Computed values

ordered GaP0.5As0.5 (Cm), +3% equibiaxial strain in (001); GGA-PBE; lattice parameter along the a axis: 13.58 Å; length of lattice vector b: 4.096 Å; c lattice constant: 6.787 Å; calculated density: 4.404 g/cm³; average distance from each atom to its closest neighbor: 2.436 Å; shortest As nearest-neighbour distance: 2.492 Å
Ga2AlAs3 (P3m1), +1.5% biaxial strain in the (0001) plane; GGA-PBEsol; lattice parameter along the a axis: 4.084 Å; c lattice constant: 9.772 Å; calculated density: 4.602 g/cm³; average distance from each atom to its closest neighbor: 2.466 Å; shortest Al nearest-neighbour distance: 2.463 Å; maximum first-shell bond length around aluminum: 2.483 Å